According to r2SCAN+rVV10 on rescaled rev-vdW-DF2 geometries, the Al-terminated θ-CuAl2(001) surface with one Al atom at 2.3 Å depth replaced by Br (Br relaxes off the site) (remark: the same calculation in rev-vdW-DF2 missed its lab check on pure metals; metastable, as a structure with a displaced host atom lies over 1 eV lower) has a ΔE for host + HBr(g) → host with Br replacing one Al + ½ H2(g) + Al(s) of 2.67 eV and an impurity segregation energy, E(this site) − E(same site type 4.7 Å deep) of 0.25 eV.
At the harmonic transition-state theory on optB88-vdW//rev-vdW-DF2 level, Rh(CH2CHCH2)2(CH2CHCH)* dissociation into Rh(CH2CHCH2)2* and CH2CHCH* on the Al/Rh-terminated RhAl(110) surface (remark: the same calculation in rev-vdW-DF2 missed its lab check on barriers) shows a decadic logarithm of the forward rate coefficient in s⁻¹ at 200 °C of 9.3, a decadic logarithm of the forward rate coefficient in s⁻¹ at 300 °C of 10.1, a decadic logarithm of the forward rate coefficient in s⁻¹ at 400 °C of 10.7 and a log10 of the reverse rate coefficient in s⁻¹ per surface site at 300 °C, for unit coverages of the reacting species of 7.5.
At the r2SCAN+rVV10//rev-vdW-DF2 level, the reaction Ni(iPr-dad)2(g) + 2 SiH4(g) → NiSi2(s) + 4 CH3C(CH2)NH2(g) + 2 C2H4(g) + 2 H2(g) (iPr-dad: 1,4-diisopropyl-1,4-diazabutadiene) (remark: this method missed its lab check, putting depositions too far uphill) shows a ΔE_rxn (electronic) of 0.49 eV, a reaction free energy ΔG(T = 200 °C, p_i = 1 bar for each gas) of -3.62 eV, a reaction free energy ΔG(T = 300 °C, p_i = 1 bar for each gas) of -4.46 eV and a reaction free energy ΔG(T = 400 °C, p_i = 1 bar for each gas) of -5.31 eV.
According to r2SCAN, the bcc Mo(110)/Si/bcc Mo(110) junction with 7.1 Si atoms per nm² (listed from the bottom up, close-packed rows parallel) (remark: this method missed its lab check; an idealized interface; the parted faces rebuild; a lower structure may exist) has a W_sep (weakest cleavage plane) of 4.74 J m-2.
At the HSE06 level, a Mn atom occupying a Ga lattice site (Mn_Ga) in indium gallium zinc oxide (P2/m) (Ga and Zn ordered in rows, charge +1, spin 3/2, about Cs symmetry, nucleus: In with 6 O at 2.15 to 2.33 Å, 3.65 Å from the atom with the most spin) (remark: the isotropic part lacks core polarization) shows a principal ¹¹⁵In hyperfine coupling constant of smallest magnitude of 6.33 MHz, an A(¹¹⁵In) principal value (second largest in magnitude) of 6.43 MHz and a ¹¹⁵In hyperfine A-tensor eigenvalue with the largest absolute value of 9.27 MHz.
According to transition-state theory on rev-vdW-DF2//r2SCAN+rVV10, the reaction O-H* + HfCp(NMe2)3 → O-Hf(C5H5)(NMe2)2* + HNMe2 (HfCp(NMe2)3 = (cyclopentadienyl)tris(dimethylamido)hafnium) at a full inhibitor layer of 2,2,6,6-tetramethyl-3,5-heptanedione (enol) (bound by Hthd + OH* → C11H19O2* + H2O; 1.4 per nm²) on amorphous SiO2 with 4.1×10¹⁴ OH/cm² (1.45 nm² cell, gas at 10 Pa) (remark: not checked against measurements; one patch of a glass that a learned potential made; the reference layer relaxed to a lower form; the slab has a lower form; with estimated vibrations) has a common logarithm of the net per-site reaction rate in s⁻¹ at 150 °C, competition from other reactions ignored of -14.9, a common logarithm of the net per-site reaction rate in s⁻¹ at 250 °C, competition from other reactions ignored of -13.1 and a common logarithm of the net per-site reaction rate in s⁻¹ at 350 °C, competition from other reactions ignored of -11.9.
At the r2SCAN + T-matrix and Boltzmann transport level, a C atom occupying an Al lattice site (C_Al) in zinc-blende aluminium arsenide (charge +1, no free-carrier scattering, 1e20 defects/cm³) (remark: this method missed its lab check on dopants that give free carriers; the defect's scattering is probably a little low) shows a phonon thermal conductivity at 300 K with mean free paths limited to 20 nm by boundary scattering of 6.94 W/m-K, a phonon thermal conductivity at 300 K with mean free paths limited to 100 nm by boundary scattering of 15.4 W/m-K and a phonon thermal conductivity at 300 K with mean free paths limited to 1000 nm by boundary scattering of 31.8 W/m-K.
At the HSE06-D3(BJ)//r2SCAN+rVV10 level, the reaction C (second layer) + Si (top layer) → C (top layer) + Si (second layer) (direct exchange between the top two layers; the two bonded atoms swap places directly, with no adatom or vacancy to help) on Cl-terminated Si(001)-(2×1) under +1.5% in-plane strain (2.44 nm² cell) (remark: not checked against measurements) shows a forward reaction barrier, E_a,fwd of 2.84 eV and an E_b,rev from an intermediate state of 1.60 eV.
At the ωB97M-V//r2SCAN+rVV10 level, a full inhibitor layer of butylsilane (bound by SiH3(nBu) + H* → SiC4H11* + H2) on amorphous Al2O3 with 7.2×10¹⁴ OH/cm² (1.11 nm² cell, 2.7 molecules per nm²) (remark: r2SCAN+rVV10 missed its lab check on layers' densities and losses; one patch of a glass that a learned potential made; sensitive to the site; the slab has a lower form) shows a mean energy of reaction per molecule of -1.48 eV and a reaction energy of re-inserting the least stable molecule into the layer of -1.24 eV.
At the PBEsol level, Ti-site-substituted SrTiO3 in the perovskite structure (5 Hf per 8 f.u.) (one quasi-random cell, stress-free, space group P1, pseudocubic axes a ≤ b ≤ c, single domain at 0 K and fixed strain) (remark: the same calculation in r2SCAN+rVV10 missed its lab check; the cell is polar, so this may be a frozen ferroelectric's response; omits the quantum motion that keeps real SrTiO3 non-polar) shows a static relative permittivity ε_r (lowest principal value) of 39.2, a middle eigenvalue of the static dielectric tensor of 42.8 and a highest principal value of the static permittivity tensor of 63.3.
At the r2SCAN+rVV10 level, the reaction Si-H* + AlMe2(OiPr) → Si-AlMe(OiPr)* + CH4 (ligand exchange on a hydrogen-ended surface) on Si(111) with all top-layer Si atoms singly H-terminated (1.15 nm² cell) (remark: not checked against measurements) shows an E_act (adsorbed reactants → TS) of 1.09 eV, a transition state energy E_TS referenced to the non-interacting reactants of 0.60 eV, a reverse barrier from the adsorbed products of 1.48 eV and a maximum rise in energy from any state to a later one on the full reaction and desorption profile of 1.09 eV.
According to r2SCAN+rVV10, a freestanding (111)-oriented monoclinic ZrO2 (P21/c) thin film with a thickness of 5 cation layers (with 1 HF taken up on each face per 49 Å² cell) (remark: not checked against measurements) has a surface excess stress parallel to the cell edge of length 7.33 Å (positive values indicate tension) of 4.08 N/m, a diagonal component of the surface stress tensor perpendicular to the 7.33 Å lattice vector (tension taken as positive) of 1.12 N/m and a magnitude of the surface shear stress along the 7.33 Å cell edge of 0.80 N/m.
At the r2SCAN+rVV10 level, the (010) surface of brookite (Pbca) TiO2 (long axis a, with water at a chemical potential of -1.0 eV from a free molecule's energy at 0 K, lowest termination found) (remark: not checked against measurements) shows a surface energy of 1.28 J/m² and a water coverage of 0 H2O per nm².
At the PBEsol level, the Ruddlesden–Popper (RP) compound Ba3Ti2O7 (stress-free, space group Fmm2, the ideal Ruddlesden-Popper cell's axes a ≤ b) (remark: not checked against measurements; functionals disagree on how polar it is) shows an average Ti polar off-centering along a of 0.082 angstrom, a site-averaged Ti polar displacement δ_b of 0.082 angstrom and an average c-axis polar displacement of titanium atoms of 0.000 angstrom.
According to PBEsol, the 180° domain wall on (010) in polar orthorhombic (Pca21) HfO2 (with the tetragonal pattern reversed and the polar layers in register, which is locally Pbca, strained across the polar axis by 0% along a and +3% along b) (remark: not checked against measurements) has a γ_DW of -6 mJ/m², an energy barrier for collective wall migration by one step (O remains in its cation tetrahedron) of 552.2 mJ/m² and a cross-wall polarization change (O staying in its cation tetrahedron) of 100.6 μC cm⁻².
According to harmonic transition-state theory on optB88-vdW//rev-vdW-DF2, the reaction AlHF* → AlH* + F* on Al-terminated Al3Ta(110) (remark: the same calculation in rev-vdW-DF2 missed its lab check on barriers) has a decadic logarithm of the forward rate coefficient in s⁻¹ at 200 °C of 6.8, a decadic logarithm of the forward rate coefficient in s⁻¹ at 300 °C of 8.0, a decadic logarithm of the forward rate coefficient in s⁻¹ at 400 °C of 8.8 and a log10 of the reverse rate coefficient in s⁻¹ per surface site at 300 °C, for unit coverages of the reacting species of 13.1.
At the r2SCAN+rVV10 level, an O atom (bonded to O, and to Ir of the surface) of intact adsorbed O2 on Ir(111)-(2×2) with 0.25 ML of O in fcc sites (coverage 0.98 per nm²) shows a bond length d(O-O) of 1.42 angstrom, a d(O–Ir_surf) of 1.99 angstrom and a height h above the top non-H atom of the adsorbate-free slab of 0.7 angstrom.
At the scalar-relativistic r2SCAN level, an isolated pair of neutral V and Bi atoms (lowest electronic state found, relative to the separate atoms) (remark: not checked against measurements; r2SCAN's free V atom has a configuration that isn't the lowest in CCSD(T); lacks spin-orbit coupling, which matters here) shows an interatomic potential at 1 Å of 199.0 eV, an interatomic potential at 1.1 Å of 133.8 eV, an interatomic potential at 1.2 Å of 90.10 eV, an interatomic potential at 1.3 Å of 59.70 eV, an interatomic potential at 1.4 Å of 39.69 eV and an interatomic potential at 1.5 Å of 25.94 eV.
According to rev-vdW-DF2//r2SCAN+rVV10, the reaction Cl* + H2 → H* + HCl on Cu(100), with half a layer of Cl in fourfold hollows (c(2×2)) (1.01 nm² cell) (remark: not checked against measurements) has a ΔE, separated reactants → adsorbed products of 0.78 eV, an overall reaction energy, separated reactants to separated products of 0.94 eV and a reaction energy for desorption of the gaseous product of 0.15 eV.
According to binary-encounter-Bethe (BEB) theory on Hartree-Fock orbitals with an ωB97M-V threshold, gaseous CHFCl2 (name: dichlorofluoromethane) (remark: not checked against measurements) has a Maxwellian-averaged ionization rate coefficient at an electron temperature of 2 eV of 9.1e-17 m³/s, a Maxwellian-averaged ionization rate coefficient at an electron temperature of 3 eV of 1e-15 m³/s, a Maxwellian-averaged ionization rate coefficient at an electron temperature of 5 eV of 8.4e-15 m³/s and a Maxwellian-averaged ionization rate coefficient at an electron temperature of 10 eV of 5.1e-14 m³/s.
According to optB88-vdW//rev-vdW-DF2, the step in which adsorbed CCHCHCHCCH2CH2CO and adsorbed O react to give adsorbed CCHCHCHCCHCH2CO and adsorbed OH on Rh(111) (remark: the same calculation in rev-vdW-DF2 missed its lab check) has an activation barrier from reactants adsorbed at infinite separation of 1.26 eV.
According to HSE06, amorphous In2O3 with one O atom replaced by N (at an O site originally bonded to In at 2.12 Å, In at 2.13 Å, In at 2.26 Å, In at 2.36 Å, Fermi level at the conduction band minimum, against ½N2 and ½O2) (remark: a learned potential made the glass; not checked against measurements, and a related check on crystals missed; one site in one model) has an energy required to form the defect in charge state +1 of 5.20 eV and an energy required to form the defect in charge state -1 of 4.24 eV.
At the a collision-limit estimate on ωB97M-V//PBE0-D3(BJ) level, the gas-phase reaction Sn(SiCl3)Cl3 → SnCl3 + SiCl3 (remark: not checked against measurements) shows a maximum possible log10 k∞ at 200 °C, k∞ in s⁻¹ of -8.5, a maximum possible log10 k∞ at 300 °C, k∞ in s⁻¹ of -3.5 and a maximum possible log10 k∞ at 400 °C, k∞ in s⁻¹ of -0.1.
According to RPBE on rescaled r2SCAN geometries, a free-standing 0.46 nm thick (111) film of Mo3Al (Pm-3n) (7 atomic layers, both faces Al-terminated, 300 K, current along [1-21]) (remark: not checked against measurements) has a width-normalised ballistic conductance for a chemical potential shift of -0.2 eV of 1.12 G₀/nm, a width-normalised ballistic conductance for a chemical potential shift of -0.1 eV of 1.93 G₀/nm, a width-normalised ballistic conductance for a chemical potential shift of +0.1 eV of 2.29 G₀/nm and a width-normalised ballistic conductance for a chemical potential shift of +0.2 eV of 2.40 G₀/nm.